Calculated properties

Calculations on a neutral Se vacancy in GeSe2 in Fdd2, orthorhombic (Wyck. 16b, frac. coords. 0.09 0.23 0.09, Se-rich environment) with r2SCAN+rVV10 yield a formation energy without structural relaxation of 2.08 eV and a net moment change of 0.0 μ_B.

Calculations on a neutral O vacancy in La2TiO5 in Pnma (site 4c at 0.26 0.25 0.38, O-rich) with DFT-r2SCAN yield a formation energy without structural relaxation of 6.15 eV and a net moment change of 0.0 μ_B.

Calculations on a neutral Ta vacancy in LiTaO3 in P-1, triclinic (tantalum-rich environment) with DFT-r2SCAN yield a formation energy without structural relaxation of 18.78 eV and a net moment change of 1 μ_B.

With r2SCAN+rVV10, we obtain for a neutral Ge vacancy in GeAsTe3 in P-31m, trigonal (germanium-rich environment) a formation energy without structural relaxation of 2.38 eV and a net moment change of 0.0 μ_B.

Calculations on a neutral Co vacancy in CaF2-type CoSi2 (cobalt-rich environment) with DFT-r2SCAN yield a formation energy without structural relaxation of 2.22 eV and a net moment change of 0.0 μ_B.

With DFT-r2SCAN, we obtain for a neutral Cd vacancy in CdAs in Pbca (Cd-rich) a formation energy without structural relaxation of 1.68 eV and a net moment change of 0.0 μ_B.

With DFT-r2SCAN, we obtain for a neutral O vacancy in La2Hf2O7 in P21, monoclinic (2a position, fractional coordinates 0.46, 0.73, 0.52, oxygen-rich environment) a formation energy without structural relaxation of 6.83 eV and a net moment change of 0.0 μ_B.

With DFT-r2SCAN, we obtain for a neutral B vacancy in Mg2TiIr5B2 in P4/mbm (B-rich) a formation energy without structural relaxation of 2.01 eV and a net moment change of 0.0 μ_B.

With DFT-r2SCAN, we obtain for a neutral Hf vacancy in Hf3Ni4Ge4 in Immm, orthorhombic (2a position, fractional coordinates 0, 0, 0, hafnium-rich environment) a formation energy without structural relaxation of 2.64 eV and a net moment change of 0.0 μ_B.

With DFT-r2SCAN, we obtain for a neutral P vacancy in Hg2GeSiP4 in I-4, tetragonal (phosphorus-rich environment) a formation energy without structural relaxation of 2.70 eV.

With DFT-r2SCAN, we obtain for a neutral Zn vacancy in ZnCN2 in I-42d, tetragonal (zinc-rich environment) a formation energy without structural relaxation of 5.88 eV and a net moment change of 2 μ_B.

Calculations on a neutral O vacancy in Ca2HfO4 in Pbam, orthorhombic (Wyckoff site 4g, x = 0.23, y = 0.04, z = 0, oxygen-rich environment) with DFT-r2SCAN yield a formation energy without structural relaxation of 7.11 eV and a net moment change of 0.0 μ_B.

Calculations on a neutral La vacancy in La4SiAs2Se in P2/m, monoclinic (Wyck. 2n, frac. coords [0.25, 0.5, 0.25], μ at the La-rich limit) with r2SCAN+rVV10 yield a formation energy without structural relaxation of 6.44 eV.

With DFT-r2SCAN, we obtain for a neutral Sn vacancy in BaPtZnSn2 in P4/nmm, tetragonal (2c site (0.25, 0.25, 0.86), under Sn-rich conditions) (remark: ends as Zn on Sn's site beside a vacancy of Zn) a formation energy without structural relaxation of 2.41 eV and a net moment change of 0.0 μ_B.

With DFT-r2SCAN, we obtain for a neutral O vacancy in Sr2CuTeO6 in I4/m, tetragonal (8h site at (0.2, 0.3, 0), O-rich conditions) a formation energy without structural relaxation of 3.47 eV and a net moment change of 0.0 μ_B.

Calculations on a neutral Y vacancy in Y5Ir3 in P63/mcm, hexagonal (4d (1/3, 2/3, z) with z = 0, Y-rich chemical potentials) with DFT-r2SCAN yield a formation energy without structural relaxation of 2.74 eV and a net moment change of 0.0 μ_B.

Calculations on a neutral La vacancy in La3ScO6 in Cmc21 (site 8b at 0.19 0.39 0.04, La-rich) with DFT-r2SCAN yield a formation energy without structural relaxation of 15.29 eV and a net moment change of 1 μ_B.

With DFT-r2SCAN, we obtain for a neutral O vacancy in Rb2CdO2 in Pbcn (O-rich) a formation energy without structural relaxation of 3.76 eV and a net moment change of 0.0 μ_B.

Calculations on a neutral Li vacancy in Li8TaNb7O24 in R3 (site 9b at 0.17 0.83 0.33, Li-rich) with DFT-r2SCAN yield a formation energy without structural relaxation of 5.93 eV and a net moment change of 1 μ_B.

With r2SCAN+rVV10, we obtain for a neutral S vacancy in mackinawite (FeS) (sulfur-rich environment) a formation energy without structural relaxation of 4.01 eV and a net moment change of 0.0 μ_B.

With DFT-r2SCAN, we obtain for a neutral Sc vacancy in Sc7Si2Te2 in Imm2, orthorhombic (2a position, fractional coordinates 0, 0, 0, scandium-rich environment) a formation energy without structural relaxation of 1.63 eV and a net moment change of 5.7 μ_B.

Calculations on a neutral O vacancy in MgZnO2 in P3m1 (site 1a at 0 0 0.61, O-rich) with DFT-r2SCAN yield a formation energy without structural relaxation of 4.96 eV and a net moment change of 0.0 μ_B.

Calculations on a neutral Ru vacancy in Y3RuSi3 in C2/m, monoclinic (ruthenium-rich environment) with DFT-r2SCAN yield a formation energy without structural relaxation of 2.76 eV.

With DFT-r2SCAN, we obtain for a neutral B vacancy in hR24-WB3 (boron-rich environment) a formation energy without structural relaxation of 2.46 eV and a net moment change of 0.0 μ_B.